Calculated properties

Within DFT (PBEsol), a (001)-oriented surface of Ti2NbN3 in I4/mmm (12.8 Å thick film) is found to have an electron work function of 3.2 eV.